compound, symmetry, case, method, density of states within about 0.2 eV of the Fermi energy [states/eV per atom]
Ca4PdIn (010) surface, "C2/c, #15", 13.8 Å film, PBEsol, 0.725